DFT results

- C18H10Cl2P2 (P2_1/c): rVV10 heat of formation -0.05 eV per atom